crystal  system  method  remark  interlayer spacing (between the lower RuAl and the Ru) [Å]  min. interfacial d(Al-Ru) (bottom RuAl to Ru layer) [Å]  shortest Ru-Ru distance (between the lower RuAl and the Ru) [Å]
the CsCl-type RuAl(110) / 4 atomic planes of hcp Ru(0001) / CsCl-type RuAl(110) junction  listed from the bottom up, matched at 5:10:5 surface cells, strained by up to 3.2%, close-packed rows parallel  r2SCAN  an idealized interface  2.23  2.63  2.55